First-principles data

gas-phase protolysis Ti(CH3)2Cp2 + HI → Ti(CH3)Cp2I + CH4 by ωB97M-V//ωB97X-D3(BJ) (remark: this method missed its lab check on activation energies) -> singlet TS enthalpy at 298 K with respect to the isolated reactants (step 1 of 2) 12.2 kJ/mol
gas-phase ligand-exchange reaction Al(CH3)2Cl + TiCl4 → Al(CH3)Cl2 + Ti(CH3)Cl3 by CCSD(T)//ωB97X-D3(BJ) (remark: not checked against measurements; part of the path wasn't followed, so the barrier may be higher; its basis overbinds saddles with such heavy atoms, so the barrier is probably too low) -> singlet TS enthalpy at 298 K with respect to the isolated reactants 1.2 kJ/mol
gas-phase protolysis SiH(N(CH3)2)3 + HBr → SiHBr(N(CH3)2)2 + HN(CH3)2 by r2SCAN-D4//ωB97X-D3(BJ) (remark: the same calculation in ωB97M-V missed its lab check on activation energies) -> singlet TS enthalpy at 298 K with respect to the isolated reactants (step 2 of 2) -22.6 kJ/mol
gas-phase ligand exchange Rh(C2H4)2(acac) + GeH4 → RhH(C2H4)2 + GeH3OC(CH3)(CHC(CH3)(O)), acac: acetylacetonate by ωB97M-V//ωB97X-D3(BJ) (remark: not checked against measurements; a far lower saddle may exist) -> singlet TS enthalpy at 298 K with respect to the isolated reactants (step 1 of 2) 33.5 kJ/mol
the gas-phase protolysis RhF6 + HCOOH → Rh(HCOO)F5 + HF by PBE0-D3(BJ)//ωB97X-D3(BJ) (remark: the same calculation in ωB97M-V missed its lab check on activation energies) -> relative enthalpy of the transition state at 298 K, quartet path, step 2/3, versus separated reactants 71.9 kJ/mol
gas-phase ligand-exchange reaction HfF4 + SiCl4 → HfClF3 + SiCl3F by CCSD(T)//ωB97X-D3(BJ) (remark: not checked against measurements; part of the path wasn't followed, so the barrier may be higher; its basis overbinds saddles with such heavy atoms, so the barrier is probably too low) -> singlet TS enthalpy at 298 K with respect to the isolated reactants 43.3 kJ/mol
gas-phase oxidative addition IrCp + CH4 → IrH(CH3)Cp by CCSD(T)//ωB97X-D3(BJ) (remark: the same calculation in ωB97M-V missed its lab check on activation energies; DFT didn't confirm the whole path; strong spin-orbit coupling is left out; its basis overbinds saddles with such heavy atoms, so the barrier is probably too low) -> ΔHTS (T = 298 K, triplet, step 2/2, rel. to separated reactants) -75.8 kJ/mol
gas-phase reaction W(NH2)3Cl3 + NH3 → W(NH2)4Cl2 + HCl by r2SCAN-D4//ωB97X-D3(BJ) (ωB97X-V for some structures) (remark: the same calculation in ωB97M-V missed its lab check on activation energies) -> singlet TS enthalpy at 298 K with respect to the isolated reactants (step 1 of 2) 16.1 kJ/mol
the gas-phase ligand exchange Mo(N(CH3)2)4 + AlH3 → MoH(N(CH3)2)3 + AlH2(N(CH3)2) by r2SCAN-D4//ωB97X-D3(BJ) (remark: not checked against measurements) -> singlet TS enthalpy at 298 K with respect to the isolated reactants (step 2 of 2) -124.3 kJ/mol
gas-phase ligand exchange Pt(acac)2 + SiH(CH3)3 → PtH(acac) + Si(CH3)3(OC(CH3)(CHC(CH3)(O))), acac: acetylacetonate by r2SCAN-D4//ωB97X-D3(BJ) (remark: not checked against measurements) -> singlet TS enthalpy at 298 K with respect to the isolated reactants (step 2 of 2) 44.1 kJ/mol
gas-phase reaction Ta(OH)3Br2 + H2O → Ta(OH)4Br + HBr by PBE0-D3(BJ)//ωB97X-D3(BJ) (remark: the same calculation in ωB97M-V missed its lab check on activation energies) -> singlet TS enthalpy at 298 K with respect to the isolated reactants (step 1 of 2) -15.4 kJ/mol
the gas-phase ligand exchange MoCp2Cl2 + AlCl3 → MoCpCl3 + AlCpCl2 by PBE0-D3(BJ)//ωB97X-D3(BJ) (remark: not checked against measurements; spin-contaminated) -> singlet TS enthalpy at 298 K with respect to the isolated reactants (step 1 of 2) 51.0 kJ/mol